First-principles data

ordered YGa$_{0.2}$Al$_{0.8}$ (110) surface (space group #123), 5.0 Å thick film by HSE12s -> calculated E$_{gap}$ 0.00 eV
Ti-Co-Al compound TiCoAl (space group #63), (110) surface plane, 10.9 Å thick film by HSE06 hybrid DFT -> calculated E$_{gap}$ 0.00 eV
Si4CGe3 (space group P3m1), (11-20) surface, 7.4 Å film by HSE06 hybrid DFT -> calculated E$_{gap}$ 0.96 eV
calcium peroxide (CaO$_2$) (space group #33) by HSEsol -> calculated E$_{gap}$ 5.77 eV
Co-Pt-Cu compound Co$_4$Pt$_5$Cu (space group #123), (101) surface plane, 10.6 Å thick film by DFT (PBEsol) -> calculated E$_{gap}$ 0.00 eV
Ti-Bi compound TiBi$_2$, (101) slab, approximately 9 Å thick by HSE06 hybrid DFT -> calculated E$_{gap}$ 0.00 eV
molybdenum carbide (Mo$_4$C$_3$) (space group #160), (11$\bar{2}$0) surface plane, 4.5 Å thick film by HSE12 -> calculated E$_{gap}$ 0.00 eV
cerium silicide (Ce$_2$Si$_7$) (space group #65), (110) surface plane, 17.1 Å thick film by HSE06 hybrid DFT -> calculated E$_{gap}$ 0.00 eV
MgTe (space group Fm-3m) by M06-SX -> calculated E$_{gap}$ 1.29 eV; vs measured: MgTe (phase not stated): band gap 3.5 eV (approximate)
Zr-Pt-Ga compound Zr$_2$Pt$_2$Ga (space group #15), (100) surface plane, 13.3 Å thick film by DFT (PBEsol) -> calculated E$_{gap}$ 0.00 eV
Mo5WFe2S8 (space group P1) by r2SCAN meta-GGA -> calculated E$_{gap}$ 0.15 eV
Zn2ZrGe2 (space group Cmcm), (001) surface, 9.5 Å film by HSE06 hybrid DFT -> calculated E$_{gap}$ 0.00 eV
Ta-Ni-Al compound TaNi$_2$Al, (110) slab, ≈13 Å thick, Ni → Pt substitution at the outermost Ni sites by HSE06 hybrid DFT -> calculated E$_{gap}$ 0.00 eV
BeZn$_3$S$_2$Se$_2$ (space group #160) by HSE06 hybrid DFT -> calculated E$_{gap}$ 2.87 eV
dicopper trioxide (Cu$_2$O$_3$) (space group #43), (110) surface plane, 14.9 Å thick film by DFT (PBEsol) (remark: doubtful: the gap is so narrow that the bands may be crossed or inverted) -> calculated E$_{gap}$ 0.02 eV
Ta-Co-Ga compound TaCo$_4$Ga$_3$ (space group #139) by HSE06 hybrid DFT -> calculated E$_{gap}$ 0.00 eV